Calculated properties

the seventh transition state in the aqueous cleavage of the Si-N bond of Si(NH2)2(OH)-NHSiH3 (a cluster model of silicon nitride) by water (helped by acetic acid), 3 further explicit waters, etchant at 1 mol/L, associative path; at this point: Si-N breaks by ωB97M-V/SMD//B3LYP-D4 -> Si-N Wiberg bond order (bond to the leaving group) 0.09, intrinsic atomic orbital charge on the central Si 1.82 e, intrinsic atomic orbital charge on the leaving N -1.00 e
amorphous SiO2 surface with an OH density of 4.1 nm⁻², reaction O-H* + Ti(NMe2)4 → O-Ti(NMe2)3* + HNMe2 (Ti(NMe2)4 = tetrakis(dimethylamido)titanium) at a full inhibitor layer of bis(dimethylamino)dimethylsilane (bound by SiMe2(NMe2)2 + H* → SiC4H12N* + C2H7N; 2.1 per nm²), 1.45 nm² periodic slab model by r²SCAN+rVV10 (remark: not checked against measurements; one patch of a glass that a learned potential made; the slab has a lower form) -> reaction energy (from the separated reactants to the adsorbed products) -0.68 eV, reaction energy (from the separated reactants to the separated products) -0.61 eV
shorted MIM capacitor with a wurtzite Al0.67Sc0.33N(0001) dielectric and Rh(110) electrodes, 8 cation layers thick, ordered alloy with minority cations in zigzag chains, fcc Rh strained to match the film, abrupt interfaces, single domain by r²SCAN+rVV10 (remark: this method missed its lab check; the electrode is strained by up to 5.0%; includes any change in the interface's bonding) -> change in the electron barrier on polarization switching (pointing away from the electrode minus toward it) 0.94 eV, change in the electron barrier on polarization switching (pointing away from the electrode minus toward it, scaled to a thick film) 1.03 eV, effective screening length 0.043 Å
Si (space group Fd-3m), interstitial H at the 30° Shockley partial, Burgers vector 1/6⟨112⟩, line along ⟨110⟩, glide plane (111), core structure: glide set, with its core atoms paired along the line, one defect per 15.4 Å of line by dielectric-dependent r²SCAN hybrid on r²SCAN geometries (remark: the same calculation in r2SCAN missed its lab check) -> binding energy to the dislocation (positive if they attract, charge +1) 0.63 eV
amorphous Al2O3 surface with an OH density of 7.2 nm⁻², trimethylaluminium adsorbed on a full inhibitor layer of bis(dimethylamino)dimethylsilane (bound by SiMe2(NMe2)2 + H* → SiC4H12N* + C2H7N; 1.8 per nm²), less one molecule per cell,, cell footprint 1.11 nm², gas pressure set to 10 Pa by transition-state theory on HSE06-D3(BJ)//r²SCAN+rVV10 (remark: not checked against measurements; one patch of a glass that a learned potential made; the slab has a lower form; with estimated vibrations) -> log10 of the equilibrium fractional coverage by the intact molecule, ignoring reactions (250 °C) 0.0
amorphous In-Ga-Zn oxide (In:Ga:Zn = 1:3:6), Ga atom (neighbours O at 1.83, 1.87 and 1.88 Å; nearest metal Ga at 2.90 Å; 4.12 Å from the defect) with the most spin in its sphere at an O vacancy holding one H (charge 0; as H on metal; the missing O was bonded to 1 Ga and 3 Zn; nearest metals Ga at 1.8 Å, Zn at 1.9 Å, Zn at 2.2 Å, Zn at 2.7 Å and Zn at 3.3 Å) by LAK on r²SCAN geometries (remark: not checked against measurements; a learned potential made the glass; the isotropic part lacks core polarization; this form is never the stable one in HSE06) -> isotropic ⁶⁹Ga hyperfine coupling 2589 MHz, principal ⁶⁹Ga hyperfine value (smallest in size) 2504 MHz, principal ⁶⁹Ga hyperfine value (middle in size) 2506 MHz, principal ⁶⁹Ga hyperfine value (largest in size) 2757 MHz
HfZrO4 (space group Pc), Al on Hf's site next to a vacancy of O, polar orthorhombic phase, Hf and Zr in alternate (001) planes, charge 0, spin 1/2, on the O site with 2 Hf and 2 Zr at a mean 2.19 Å, about C1 symmetry, nucleus: Al with 6 O at 1.90 to 2.14 Å, part of the defect, 3.79 Å from the atom with the most spin by HSE (remark: the isotropic part lacks core polarization) -> principal ²⁷Al hyperfine value (smallest in size) -0.24 MHz, principal ²⁷Al hyperfine value (middle in size) -0.34 MHz, principal ²⁷Al hyperfine value (largest in size) 0.83 MHz
elementary step SiHBr* + * → SiBr* + H* on tetragonal WSi2(112) with Si termination by harmonic transition-state theory on optB88-vdW//rev-vdW-DF2 (remark: the same calculation in rev-vdW-DF2 missed its lab check on barriers; the barrier may be too low, as DFT didn't follow the whole path) -> log10 of the backward rate constant in s⁻¹ (300 °C, per site at unit coverages) 6.3
N on O's site in amorphous In-Ga-Zn oxide (In:Ga:Zn = 2:3:1), at an O site originally bonded to Ga at 1.83 Å, Ga at 1.87 Å, In at 2.16 Å by HSE (remark: a learned potential made the glass; not checked against measurements, and a related check on crystals missed; one site in one model) -> transition level above valence band (+1/-1) 1.38 eV
Ba–Os pair (neutral atoms, isolated), state: lowest found, energy reference: free atoms by scalar-relativistic Hartree-Fock (remark: not checked against measurements) -> interaction energy (0.9 Å apart) 533.4 eV, interaction energy (1 Å apart) 337.5 eV, interaction energy (1.1 Å apart) 214.3 eV
amorphous multicomponent oxide with In, Ga and Zn cations in a mole ratio of 1:4:1, O atom (bonded to 1 In and 2 Ga; 3.54 Å from the defect) at interstitial H (charge +1; as a hydroxyl; nearest metals Ga at 2.5 Å, Ga at 2.5 Å, Ga at 2.7 Å, Ga at 2.7 Å and Ga at 2.8 Å) by r²SCAN (remark: not checked against measurements; a learned potential made the glass; without the cell's charged background, about 0.2 eV higher per unit of positive charge; with the core hole its sign may differ) -> initial-state O 1s binding-energy shift (relative to its element's mean in the defect-free film) -0.08 eV, initial-state O 1s binding-energy shift (relative to the same atom without the defect) 0.25 eV
gaseous Si(SiMe3)F3, name: trifluoro(trimethylsilyl)silane by ωB97M-V without VV10//ωB97X-D3(BJ) -> dipole moment 3.47 D
gaseous OsOF2⁻, doublet, anion of: difluorooxoosmium by B2GP-PLYP-D3(BJ)//ωB97X-D3(BJ) -> electronic energy of the quartet relative to the doublet 0.43 eV
initially bare Ni(111), after adsorbing 14.4 Cl per nm², 0.62 nm² cell by RPBE//r²SCAN+rVV10 (remark: a rebuilt layer, which a real surface needn't reach; its electronic state is in doubt; r2SCAN+rVV10 missed its lab check on level shifts) -> work function 5.94 eV, change in work function from the unmodified surface 1.02 eV
gas-phase reaction Zr(NEt2)4 → Zr(NHEt)(NEt2)3 + C2H4 by transition-state theory on ωB97M-V//PBE0-D3(BJ) (remark: not checked against measurements) -> log10 of the high-pressure rate constant in s⁻¹ (200 °C) -16.4, log10 of the high-pressure rate constant in s⁻¹ (300 °C) -11.3, log10 of the high-pressure rate constant in s⁻¹ (400 °C) -7.6
polar orthorhombic HfO2 (space group Pca2_1, no. 29), oxygen divacancy (V_O–V_O), charge -1, spin 1/2, on the O site with 4 Hf at a mean 2.18 Å and the O site with 4 Hf at a mean 2.18 Å, about C1 symmetry, nucleus: Hf with 6 O at 2.09 to 2.33 Å, 3.39 Å from the atom with the most spin by PBEsol on HSE06 geometries (remark: this charge is never the stable one; the electron may be partly the host's own) -> net spin on the atom (in its Voronoi cell) 0.096 electrons
5-fold site on the ScF3(100) surface, reaction Sc(CH3)* + F* + Al(CH3)3(g) → Sc(CH3)2* + AlF(CH3)2(g) at a top Sc atom (originally bonded to 5 F), in-plane supercell area: 1.62 nm2 by rev-vdW-DF2//r²SCAN+rVV10 (remark: not checked against measurements; a state may be metastable) -> reaction energy of the ligand's uptake 1.14 eV
product complex of the gas-phase silylation Mo((CH3)3CN)2(N(CH3)2)2 + Si2H6 → Mo((CH3)3CN)2(N(CH3)2)(SiH3) + SiH3N(CH3)2, in the singlet electronic state by PBE0-D3(BJ)//ωB97X-D3(BJ) (remark: not checked against measurements) -> enthalpy at 298 K relative to the separated reactants -48.9 kJ/mol
one K atom on a free-standing 1H-MoS2 sheet with an O impurity on one S site of the upper surface by r²SCAN+rVV10 (remark: not checked against measurements) -> barrier to pass through the sheet from where it lands (from above) 10.25 eV, barrier to pass through the sheet from where it lands (from below) 9.79 eV
shorted MIM capacitor with a wurtzite Al0.67Sc0.33N(0001) dielectric and Pt(111) electrodes, 8 cation planes thick, ordered alloy with zigzag chains of the rarer cation, at -2% biaxial strain, fcc Pt strained to fit the film, abrupt single-domain model by r²SCAN+rVV10 (remark: the same calculation in HSE06 missed its lab check) -> electron barrier (interface that the polarization points away from) 2.09 eV, electron barrier (interface that the polarization points toward) 2.50 eV, hole barrier (interface that the polarization points away from) 1.51 eV, hole barrier (interface that the polarization points toward) 1.10 eV
bare W(110), C atom (bonded to O and 2 C, and to W of the surface) of intact adsorbed acetylacetone (enol), coverage 0.88 per nm² by r²SCAN ΔSCF on r²SCAN+rVV10 geometries (remark: not checked against measurements) -> core-level C 1s binding-energy shift (relative to C bonded to O and 2 C in gaseous Hacac, 1.25, 1.43 and 1.50 Å from its heavy neighbours, after adding the adsorbate-free surface's work function) -1.96 eV, initial-state part of the C 1s shift (relative to C bonded to O and 2 C in gaseous Hacac, 1.25, 1.43 and 1.50 Å from its heavy neighbours, after adding the adsorbate-free surface's work function) 1.33 eV, final-state (screening) part of the C 1s shift (relative to C bonded to O and 2 C in gaseous Hacac, 1.25, 1.43 and 1.50 Å from its heavy neighbours, after adding the adsorbate-free surface's work function) -3.29 eV
the gas-phase dissociative ionization e⁻ + SnCl(OEt) → SnCl + OEt⁺ (rearranged) + 2 e⁻ by r²SCAN-D4//ωB97X-D3(BJ) (remark: not checked against measurements) -> thermochemical threshold energy at 0 K 9.73 eV
gas-phase reaction SiF4 + H2S → SiF3(SH) + HF by ωB97M(2)//PBE0-D3(BJ) (remark: not checked against measurements; the barrier from the reactants' complex may be much higher) -> activation enthalpy at 298 K (one step, from separated reactants) 174.0 kJ/mol
reactant complex of the gas-phase oxidative addition Ir(acac) + CH3OH → IrH(CH3O)(acac), singlet; acac: acetylacetonate by ωB97X-D3(BJ) -> entropy at 298 K and 1 bar relative to the separated reactants -156.3 J/(mol K), total Hirshfeld charge on the first reactant's atoms -0.21 e
clean Ru(0001) surface, C atom (bonded to 3 H and Si; one of 3 alike) of intact adsorbed SiMe3(NMe2), adsorbed at an areal density of 0.99/nm² by r²SCAN ΔSCF on r²SCAN+rVV10 geometries (remark: its lab check passed, but had no case like this; the hole is probably overscreened in this small cell; a charge-transfer final state, so the main line may lie higher) -> core-level C 1s binding energy (from the Fermi level, calibrated to one measured line) 285.13 eV
Si2N2O (space group Cmc21), Al on Si's site next to a vacancy of O, charge +1, atom: Si with 3 N at 1.65 Å, 2.2 Å from the defect by r²SCAN ΔSCF (remark: such values missed their lab check; the frozen core may make Si's shifts 10 to 20% too large) -> core-level Si 2p binding-energy shift (relative to the perfect crystal) 1.24 eV, initial-state part of the Si 2p shift (relative to the perfect crystal) 1.47 eV, final-state (screening) part of the Si 2p shift (relative to the perfect crystal) -0.23 eV
Ag1 Bi1 Ca1 (space group P6_3/mmc, no. 194), r2SCAN lattice parameters and atomic positions by HSE06 + Boltzmann transport with a constant mean free path (remark: the same calculation in r2SCAN missed its lab check; without dispersion, so weakly bound layers or chains may lie too far apart; its Fermi surface is small, so slight doping could change this greatly; the mean Hall coefficient's sign depends on the scattering that is assumed; so anisotropic that a polycrystal's value can lie far from the mean) -> apparent carrier density from the size of the mean Hall coefficient at 295 K 0.00655 ×10²² cm⁻³, Hall mobility at 295 K per nm of mean free path 5.38 cm²/(V s)
amorphous multicomponent oxide with In, Ga and Zn cations in a mole ratio of 1:1:2, O atom (neighbours Ga at 1.87 Å (which has 4 O), Zn at 1.92 Å (3 O), Zn at 2.03 Å (4 O), In at 2.52 Å (6 O); 3.32 Å from the defect) at an O vacancy (charge +1; the missing O was bonded to 2 In and 2 Zn; nearest metals Zn at 1.7 Å, In at 2.3 Å, In at 2.8 Å, Zn at 3.1 Å and Ga at 3.1 Å) by r²SCAN (remark: a learned potential made the glass; it may ionize in a larger cell; this form is never the stable one in HSE06) -> net s spin on the atom (in its PAW sphere) 0.010 electrons, net p spin on the atom (in its PAW sphere) 0.070 electrons
SiMe3(NHSiMe3) adsorbed on bare monoclinic WO3(001), associative (non-dissociative) adsorption at 0.92 nm⁻² by r²SCAN+rVV10 (remark: the gap nearly closes, so it's sensitive to the cell and method; at best metastable, as a reacted form is lower in r2SCAN+rVV10) -> net Bader charge on the adsorbate 0.13 e, vacuum level shift on adsorption -0.57 eV
bare (100) face of TiN, reaction [CH3O]* + Hf(NMe2)4 → NMe2* + [CH3O]Hf(NMe2)3 (Hf(NMe2)4 = tetrakis(dimethylamido)hafnium) at a full inhibitor layer of trimethoxy(propyl)silane (bound by Si(nPr)(OMe)3 → SiC5H13O2* + CH3O*; 1.7 per nm²), less one molecule per cell,, 1.78 nm² periodic slab model by optB88-vdW//r²SCAN+rVV10 (remark: not checked against measurements; in the adsorbed product the ligand only bridges to the surface) -> reaction energy (from the separated reactants to the adsorbed products) -1.26 eV
TiF4 adsorbed on hydroxylated anatase TiO2(001), with 4.7 terminal OH per nm², coverage 0.78 per nm², intact by HSE06-D3//r²SCAN+rVV10 (remark: not checked against measurements; partly dissociated, with a bond stretched by over 18%; the real surface's reconstruction is left out) -> adsorption energy (negative if bound) -1.30 eV
single Ir adatom at a B-type step on Ir(111) with 50% Ta in the edge row, at every other site by r²SCAN+rVV10 (remark: this method missed its lab check on barriers; the program warned about an electronic state; the added element's arrangement is assumed) -> barrier for descending the step by exchange, from its upper edge 0.438 eV, Ehrlich-Schwoebel barrier by exchange (descent saddle less terrace saddle) -0.592 eV